* short-circuited SrRuO₃/PbTiO₃/SrRuO₃ (001) capacitor with a tetragonal P4mm film and RuO₂-terminated electrodes, 9 cation planes thick, ending in PbO, cubic perovskite SrRuO3 strained to fit the film, abrupt single-domain model, at the interface that the polarization points toward: r²SCAN+rVV10 (remark: not checked against measurements) density of atomic contacts across the interface between film-side Pb and electrode-side Sr 6.6 per nm², minimum d(Pb–Sr) across the interface (film Pb, electrode Sr) 3.96 Å, average length of interfacial contacts between Pb atoms of the film and Sr atoms of the electrode 3.96 Å